DFT results

## diffusion of the interstitial O along the (114)[1-10] symmetric tilt grain boundary in C11b WSi2
PBEsol results
remark: not checked against measurements
E$_{segr}$ vs the same defect in bulk WSi$_2$ (<0 = bound): -2.45 eV